DFT results

When Co1 Na3 Ni2 O6 [C2/m] is calculated with hybrid DFT (HSE06), the HSE06 band gap is 1.76 eV.